Computed values

compound; system; functional; remark; d_min(Ag-Ag) in the cluster [Å]; nearest-neighbor distance to a surface H atom [Å]; Q_Bader of the cluster [e]; cluster-projected net spin moment, Hirshfeld scheme [μB]; cluster–substrate binding energy excluding the relaxation of the detached cluster (positive = bound) [eV]
Ag_3 cluster on α-cristobalite SiO2(101) (2.4 OSiMe3/nm², 2.4 OH/nm²); lowest in energy among the heaped or upright isomers; r2SCAN+rVV10; "may include a change of the surface itself; an atom lies within the surface"; 2.59; 2.20; 0.12; 0.8; 1.40